* IrMg3Pt2Y3 (space group P31m, no. 157), neutral vacancy on the Pt sublattice (VPt), 27-atom cell, from the pure elements: DFT (PBEsol) defect formation energy 2.87 eV
* Si4Zr5 (space group P6_3/mcm, no. 193), As substitutional on Si (AsSi) (13-fold site), 1 in 16: DFT (PBEsol) mean density of states in a window of roughly ±0.4 eV centred on E_F 0.476 states/eV per atom
* Be2P4SiSn (space group I-4, no. 82), Cu substitutional on Be (CuBe) (site 1 of 2), 1 in 10: HSE06 hybrid DFT (remark: doubtful: a missing or small moment may come from starting with too little spin, or none) calculated widest DOS gap near the Fermi level E_F 1.308 eV
* ordered Sn0.375Si0.625 (space group I-42m, no. 121), neutral vacancy on the Si sublattice (VSi) (next to 4 Si), 40-atom cell: HSE06 hybrid DFT calculated energy separation between the highest filled and lowest empty states 0.000 eV
* Ru3W (space group I4/mmm, no. 139), (100) surface plane, 3.8 Å film: r2SCAN meta-GGA WF 4.58 eV
* Mg2NiO4Zn (space group Cmmm, no. 65): OFR2 (remark: not the ground state) mean atomic volume 9.3 Å3/atom
* CoMg4 (space group C2/c, no. 15), (001) surface plane, 7.8 Å film: HISS (remark: doubtful: it includes the strain energy of another functional's geometry) specific surface energy 0.86 J m-2
* B19 WIr (space group Pmma), (001) surface, 4.8 Å film: DFT (PBEsol) calculated VBM–CBM gap 0.00 eV
* Na2O4PTl (space group I-42m, no. 121): MACE-MPA-0 (machine-learned potential) formation energy -2.09 eV atom⁻¹
* CoFe3P4 (space group Pm, no. 6), Pt substitutional on Co (PtCo), 1 in 4: r2SCAN meta-GGA (remark: doubtful) energy of substitution 0.53 eV
* BiMg2N (space group R-3m, no. 166), (11-20) surface plane, 8.2 Å film: DFT (PBEsol) WF 4.31 eV
* Ag3PSe4 (space group Pmn2_1, no. 31), Sb substitutional on Ag (SbAg) (site 1 of 2), 1 in 12: MS-PBEl (remark: doubtful: it includes the strain energy of another functional's geometry) energy of substitution 0.58 eV
* Ca3Cu6As3SbP2 (space group P31m): MACE-MPA-0 (machine-learned potential) Voigt–Reuss–Hill shear modulus 20.24 GPa, isotropic Young's modulus in the Voigt–Reuss–Hill (VRH) scheme 54.52 GPa, ω_max(Γ) of the simulation cell 272.7 cm-1, mixing energy relative to CaCu2AsSb and CaCu2AsP in the P3m1 structure -1.981 meV per atom, Poisson's ratio ν_H in the Hill approximation 0.347, polycrystalline longitudinal elastic wave velocity v_l 4.111 km/s
* BrCa4IN2 (space group R-3m, no. 166), (11-20) surface plane, 7.4 Å film: DFT (PBEsol) specific surface energy 0.72 J m-2
* Ca2AlO4 (space group I4/mmm), Si substituting for Al, 1 in 5: SevenNet-l3i5 (machine-learned potential) energy of substitution -1.37 eV
* WRu2Al (space group P4/mmm), (110) surface, 4.2 Å film: vdW-DF2 WF 4.63 eV
* AlB2-type B2V, Mo substitutional on vanadium (Mo_V), 1 in 8: r2SCAN meta-GGA unit-cell edge length a 2.998 angstrom, c-axis lattice parameter 3.039 angstrom, avg. dopant–NN distance (12 neighbors) 2.331 angstrom, ΔV/V (per-atom volumes) 1.717 %
* CaV2O6 (space group C2/m), Ge substituting for O (site 3 of 3), 1 in 18: DFT (PBEsol) calculated widest DOS gap near the Fermi level E_F 1.710 eV, calculated energy separation between the highest filled and lowest empty states 0.000 eV
* BCNa (space group P-6m2, no. 187), Ga substitutional on B (GaB), 1 in 12: HSE06 hybrid DFT calculated widest DOS gap near the Fermi level E_F 0.914 eV, calculated energy separation between the highest filled and lowest empty states 0.914 eV
* CoIr5La2Rh4 (space group Immm, no. 71): DFT (PBEsol) formation energy -0.27 eV atom⁻¹
* Sr2CN2ClBr (space group Cm), Ga substituting for C, 12.5% Ga: vdW-DF-C09 calculated widest DOS gap near the Fermi level E_F 3.427 eV, calculated energy separation between the highest filled and lowest empty states 0.249 eV
* paratellurite (O2Te), Mo substitutional on Te (MoTe), 25% Mo: DFT-LDA total spin moment per cell 1.999 Bohr magnetons, maximum site-projected spin moment 1.440 Bohr magnetons
* Sc4Nb4BiAs3 (space group Amm2): r2SCAN meta-GGA formation energy -0.82 eV atom⁻¹
* MgRh4Zn3 (space group R-3m): DFT (PBEsol) mean density of states in a window of roughly ±0.4 eV centred on E_F 0.877 states/eV per atom
* BaGdO3 (space group R-3c, no. 167), (10-10) surface plane, 5.3 Å film: DFT (PBEsol) specific surface energy 0.96 J m-2
* LaAg2Zn (space group R-3m), neutral Zn-on-La antisite, 32-atom cell, from the pure elements: vdW-DF-cx (remark: doubtful: it includes the strain energy of another functional's geometry) defect formation energy 2.33 eV
* Ag4NbPd10Ta (space group Cmmm, no. 65): HSE06 hybrid DFT calculated VBM–CBM gap 0.00 eV
* K2TiWN4 (space group I-4, #82), neutral Ti antisite on the K site (site 1 of 2), 40-atom supercell, referenced to the pure elements: r2SCAN meta-GGA defect formation energy 3.28 eV
* HfS2Se2Ta (space group Cm, no. 8), 2D form, 1 layer: DFT-LDA mean density of states in a window of roughly ±0.2 eV centred on E_F 0.382 states/eV per atom
* Ba4GeO8Si (space group Pm, no. 6): r2SCAN meta-GGA (remark: doubtful) hole eff. mass (directional harmonic avg.) 7.108 mₑ
* NO2SrTa (space group Pmc2_1, no. 26): r2SCAN meta-GGA mean atomic volume 13.3 Å3/atom
* Cu2La2O5 (space group Pbam, no. 55), Ge substitutional on Cu (GeCu), 1 in 8: HSE06 hybrid DFT (remark: doubtful: the cell isn't fully relaxed) mean density of states in a window of roughly ±0.4 eV centred on E_F 0.132 states/eV per atom